| compound | symmetry | system | method | remark | result |
|---|---|---|---|---|---|
| the reaction Ir(CH2CHCH2)(CO)3* + O* → Ir(CH2CHCH)(CO)3* + OH* on Ir(211) | - | - | r²SCAN+rVV10//rev-vdW-DF2 | the same calculation in rev-vdW-DF2 missed its lab check; the barrier may be far too high, as the path may not begin at the reactant's lowest pose; further bonds break past the saddle | barrier height from the separately adsorbed reactants 1.94 eV |
| a-InGaZnO4 obtained at a quenching rate of 3 K ps⁻¹ | - | O atom (bonded to 2 In and 1 Zn; 3.11 Å from the defect) at interstitial H (charge -1; as a hydroxyl; nearest metals Ga at 2.4 Å, In at 2.5 Å, Zn at 2.6 Å, In at 2.6 Å and Ga at 3.5 Å) | r²SCAN | such values missed their lab check; a learned potential made the glass; metals trap two of the electrons, and in HSE06 such forms are almost never as stable as charge +1; includes a lasting rearrangement of the glass | ¹⁷O NMR quadrupolar coupling parameter C_Q 3.01 MHz; EFG tensor asymmetry 0.70 |
| ferroelectric Pca2_1 Hf0.5Zr0.5O2(001) film sandwiched between Mo(110) electrodes under short-circuit conditions | - | 8 cation planes thick, ordered alloy, bcc Mo strained to fit the film, single domain, polarization counted from cubic fluorite, with Si in place of all the outermost cations at its top interface | PBEsol on r²SCAN+rVV10 geometries | not checked against measurements; an interface reacted | difference in average electron barrier height of the two interfaces (polarization up minus down) -0.27 eV; energy of the up-polarized state relative to the down-polarized state 0.15 J m⁻² |
| gaseous BCl(OiPr)⁻ | - | singlet, in loosely held pieces, anion of: chloro(isopropoxo)boron | ωB97X-D3(BJ) | - | charge on the B atom from Hirshfeld population analysis (HPA) -0.11 e; charge on the Cl atom from Hirshfeld population analysis (HPA) -0.79 e |
| interstitial H in amorphous Ga-Zn oxide (Ga:Zn = 1:1) | - | charge +1, as a hydroxyl whose O is bonded to Ga at 1.87 Å, Zn at 2.00 Å, with the next O 2.48 Å from H | r²SCAN | a learned potential made the glass; this method's wavenumbers just missed their lab check | harmonic O-H stretching frequency 3746 cm⁻¹; oxygen–hydrogen bond length 0.966 Å; Bader charge of H 0.60 e |
| OH-terminated amorphous Ta2O5 (4.7 OH nm⁻²) | - | reaction [C5H7O2]* + Ru(tmm)(CO)3 → [C5H7O2]Ru(tmm)(CO)2* + CO (Ru(tmm)(CO)3 = tricarbonyl(trimethylenemethane)ruthenium) at a full inhibitor layer of acetylacetone (enol) (bound by Hacac + OH* → C5H7O2* + H2O; 3.1 per nm²), less one molecule per cell,, in-plane cell area 1.27 nm², pressure of the gas 10 Pa | transition-state theory on rev-vdW-DF2//r²SCAN+rVV10 | not checked against measurements; one patch of a glass that a learned potential made; the slab has a lower form; with estimated vibrations | lg(k/s⁻¹) for the reaction starting from the adsorbed state, 250 °C -3.5 |
| ferroelectric lithium niobate | - | Ta(Li) | r²SCAN with HSE06 band edges + a polaron self-interaction correction | a charge may not be stable; such peaks were too low in GaN | PL band maximum ħω_max for radiative capture of a VBM hole in charge state +3 3.27 eV |
| solid Nb4F20 | - | molecular crystal, space group C2/m, 1 formula unit per primitive cell | r²SCAN-D4//rev-vdW-DF2 | the same calculation in rev-vdW-DF2 missed its lab check on differences between like compounds; melting and decomposition are ignored | log10 vapour pressure (Pa) at -25 °C -4.6; log10 vapour pressure (Pa) at 25 °C -0.8; log10 vapour pressure (Pa) at 75 °C 2.1; solid–vapour equilibrium temperature at 1 Torr 349 K |
| aqueous-phase Si–F bond cleavage by H2O in a SiH(SiH3)2–F cluster representing silicon after halogen etching | - | 3 additional explicit water molecules, pure water, associative mechanism | ωB97M-V/C-PCM//B3LYP-D4 | this method missed its lab check; the change with temperature is unreliable | log10 of the per-bond transition state theory rate in s⁻¹ at 80 °C in pure H2O -0.2; log10 of the per-bond transition state theory rate in s⁻¹ at 160 °C in pure H2O 0.6 |
| AlN with dual cation substitution by Zn (25%) and W (8.33%) in the layered-hexagonal (h-BN-type) phase, layers held planar | - | fully relaxed, single Al32Zn12W4N48 SQS | PBEsol | not checked against measurements; an electronic state is unsure; a structure has almost no gap, so the k-mesh may be too coarse | ΔE vs. wurtzite (B4) 177.3 meV per formula unit |
| gas-phase reaction HfCpCl3 + SiF(OH)(OSiH3)2 → Hf(OSiF(OSiH3)2)Cl3 + CpH | - | second reactant: a molecular model of a silanol beside a fluoride; surface modeled: silica | transition-state theory with Eckart tunneling on PW6B95-D3(BJ)//ωB97X-D3(BJ) | not checked against measurements; another of the model's groups binds in the highest saddle, which may lie too low | log10 k_HPL at 100 °C (k in cm³/molecule/s) -25.6; log10 k_HPL at 200 °C (k in cm³/molecule/s) -24.1; log10 k_HPL at 300 °C (k in cm³/molecule/s) -23.1; log10 k_HPL at 400 °C (k in cm³/molecule/s) -22.3 |
| clean Mo(110) vs. amorphous SiO2 with 4.1 OH/nm² | - | initial uptake of MoO2Cl2 after the inhibitor trimethoxy(phenyl)silane (100 Pa; a layer with a one-molecule gap in each cell wherever it stays), gas-phase precursor at a pressure of 10 Pa | transition-state theory on optB88-vdW//r²SCAN+rVV10 (no better than guessing on published processes) | r2SCAN+rVV10 missed its lab check on sticking probabilities; first steps on ideal surfaces, not a film's selectivity; one patch of a glass that a learned potential made; the slab has a lower form; this approach missed its lab check on selectivity; uptake on Mo(110) may be too high | log10 of the Mo(110)/SiO2 uptake rate ratio at 250 °C 2.7 |
| gaseous MoHCp2 | - | - | ωB97M-V//ωB97X-D3(BJ) | - | spin multiplicity of the ground state 2 |
| gas-phase oxidative addition Rh(C2H4)(acac) + Si2H6 → Rh(C2H4)(SiH3)2(acac) | - | acac: acetylacetonate | transition-state theory with Eckart tunneling on PBE0-D3(BJ)//ωB97X-D3(BJ) | the same calculation in ωB97M-V missed its lab check on rates; in ωB97M-V at 300 °C it's limited by collisions, so only an upper bound; overstated, as the saddle lies below the reactants; may be far slower at low pressure | log10 k_HPL at 100 °C (k in cm³/molecule/s) -9.5; log10 k_HPL at 200 °C (k in cm³/molecule/s) -9.4; log10 k_HPL at 300 °C (k in cm³/molecule/s) -9.4; log10 k_HPL at 400 °C (k in cm³/molecule/s) -9.4 |
| w-GaN:Gd with Gd at 8.33% of cation sites | - | (0001) film, -2% biaxial strain, one Ga44Gd4N48 SQS | r²SCAN+rVV10 | not checked against measurements | thickness coupling coefficient kt² 1.3 % |
| surface reaction H2(ad) → 2 H(ad) on Mo(110) with coadsorbed CO (12.5 nm⁻²) | - | simulation cell of 1.12 nm² in the surface plane | r²SCAN+rVV10//rev-vdW-DF2 | the same calculation in rev-vdW-DF2 missed its lab check on clean surfaces' barriers | activation energy from the adsorbed reactant 0.61 eV; activation barrier for the back reaction starting from separately adsorbed products 1.06 eV; apparent activation energy relative to the gas-phase reactant 0.58 eV |
| clean Ru(0001) surface | - | C atom (bonded to 3 H and N; one of 2 alike) of intact adsorbed SiMe3(NMe2), 0.99 nm⁻² coverage | PBEsol ΔSCF on r²SCAN+rVV10 geometries | its lab check passed, but had no case like this | C 1s binding energy (referenced to the Fermi level, calibrated to one measured line) 285.38 eV |
| zircon-type hafnium silicate | - | La(Hf) | DD-RSH-CAM | this method missed its lab check | highest stable charge state 1 e; lowest stable defect charge state -1 e |
| N_O defect in a-In-Zn-O (In/Zn = 5/1) | - | at an O site originally bonded to Zn at 2.04 Å, In at 2.27 Å, In at 2.32 Å, In at 2.43 Å, In at 2.53 Å | HSE06 | a learned potential made the glass; not checked against measurements, and a related check on crystals missed; the RPA puts such levels lower in energy; one site in one model | (−1/+1) CTL below the CBM 0.30 eV |
| propane adsorbed on hydroxylated α-Al2O3(0001), with 15.3 bridging OH per nm² | - | molecular adsorption, coverage 0.73 nm⁻² | r²SCAN+rVV10 | - | net atoms-in-molecules (Bader) charge on the adsorbate 0.00 e; ΔE_vac on adsorption -0.01 eV |
| OH-terminated amorphous SiO2 (4.1 OH nm⁻²) | - | reaction O-[C3H9Si]* + Hf(MeCp)2Me(OMe) → O-Hf(MeCp)2(OMe)* + [C3H9Si]Me (Hf(MeCp)2Me(OMe) = methoxo(methyl)bis(methylcyclopentadienyl)hafnium) at a full inhibitor layer of (dimethylamino)trimethylsilane (bound by SiMe3(NMe2) + H* → SiC3H9* + C2H7N; 2.8 per nm²), less one molecule per cell,, lateral cell area: 1.45 nm² | HSE06-D3(BJ)//r²SCAN+rVV10 | not checked against measurements; an unconfirmed saddle; one patch of a glass that a learned potential made; the slab has a lower form | apparent barrier (transition state vs. separated reactants) 1.32 eV; transition-state energy relative to the adsorbed state 2.36 eV |
| CF2CI⁻ formation by electron attachment to gas-phase C2F3I with loss of a neutral fluorine atom | - | parent molecule: trifluoroiodoethylene | B2GP-PLYP-D3(BJ)//ωB97X-D3(BJ) | not checked against measurements | thermodynamic threshold energy at 0 K 2.27 eV |
| gas-phase dissociative ionization e⁻ + AlMe(acac) → Al(acac)⁺ + CH3 + 2 e⁻ | - | acac: acetylacetonato | ωB97M-V//ωB97X-D3(BJ) | not checked against measurements | thermodynamic threshold energy at 0 K 8.66 eV |
| NiAl | Pm-3m | Ag migration by the vacancy mechanism, on Ni's site, paired with a vacancy of Ni | r²SCAN | - | net atomic charge of Ag from Bader analysis, lowest-energy state -1.63 e; Ag magnetic moment in the lowest-energy configuration 0.0 μB; ground-state relaxation volume 5.1 Å³; shortest Ag-Al distance in the lowest-energy state 2.57 Å; shortest Ag-Ni distance in the lowest-energy state 2.85 Å |
| gas-phase dissociative ionization e⁻ + Se(vinyl)Cl → Se(vinyl) + Cl⁺ + 2 e⁻ | - | - | ωB97M-V//ωB97X-D3(BJ) | not checked against measurements | thermodynamic threshold energy at 0 K 15.51 eV |
| orthorhombic BaPtAs2 | #63 | r2SCAN-relaxed structure, c < a < b | LAK + Boltzmann transport with a constant mean free path | the same calculation in r2SCAN missed its lab check; so anisotropic that a polycrystal's value can lie far from the mean | apparent carrier concentration from the magnitude of the mean Hall coefficient at 295 K 2.22 ×10²² cm⁻³; μH/λ at 295 K (mean free path λ in nm) 1.23 cm²/(V s) |
| As substituting for Si at the coincidence interface of C54 TiSi2(001) with Ti-terminated TiN(111) | - | one solute atom in 1.38 nm², cells matched 7:19 at the surfaces, in-plane twist 4.2°, TiN strains -3.1% and -3.6%, abc setting ordered shortest to longest | r²SCAN | this method missed its lab check; an idealized interface, with no sites tried inside the TiN; may not be fully relaxed; the host has moments that may be an artifact; the interface was relaxed in a higher electronic state; the conductor would break within itself first | ΔW_sep per solute atom (Rice-Wang), solute on the TiN fracture surface, negative for embrittlement -1.19 eV; change in work of separation per unit area, solute on the TiN fracture surface -0.14 J m⁻² |
| electron-impact dissociative attachment of MoHF3 gas forming MoHF2 and F⁻ | - | - | ωB97M-V//ωB97X-D3(BJ) | not checked against measurements | thermodynamic threshold energy at 0 K 1.84 eV |
| amorphous In-Ga-Zn oxide (In:Ga:Zn = 2:1:2) | - | O atom (of a hydroxyl; neighbours In at 2.21 Å (which has 6 O), In at 2.32 Å (6 O), In at 2.34 Å (5 O); H at 0.993 Å; 0.99 Å from the defect) at interstitial H (charge +1; as a hydroxyl; nearest metals In at 2.5 Å, Ga at 2.7 Å, In at 2.7 Å, In at 2.9 Å and Ga at 2.9 Å), 1 eV broadening, energy scale calibrated to ZnO's measured peak | LAK with a full core hole on r²SCAN geometries | not checked against measurements; a learned potential made the glass | O K-edge XAS peak cross-section (1st of 2 peaks) 1.04 Mb; maximum cross-section σ_max of O K-edge absorption peak 2 of 2 1.24 Mb |
| the aqueous cleavage of the Si-H bond of SiH(SiH3)2-H (a cluster model of silicon) by F⁻ | - | 2 further explicit waters, etchant at 1 mol/L, associative path | ωB97M-V/C-PCM//B3LYP-D4 | this method missed its lab check; the change with temperature is unreliable | base-10 logarithm of the per-bond Eyring rate in s⁻¹ at 80 °C and an etchant concentration of 1 mol L⁻¹ -5.5 |
| Si–N bond cleavage by H3PO4 together with H3O⁺ in the silicon nitride cluster model SiF3-NHSiH3 in aqueous solution | - | 3 more waters included explicitly, 1 mol dm⁻³ etchant with its components already associated, proceeds associatively | r²SCAN-D4/SMD//B3LYP-D4 | this method missed its lab check; in ωB97M-V/SMD it lies below a neighboring minimum, so is no barrier from that side | ΔG of TS1 for Si-O bond formation at 25 °C with respect to the separate reactants 26.1 kJ mol⁻¹ |
| HfZrO4 | Pc | vacancy of Zr next to interstitial H, polar orthorhombic phase, Hf and Zr in alternate (001) planes, charge -3, C1 symmetry, local vibrational mode: the highest of 2, mainly a stretch of O-H | PBEsol at r²SCAN's lattice | - | harm. freq. 3588 cm⁻¹ |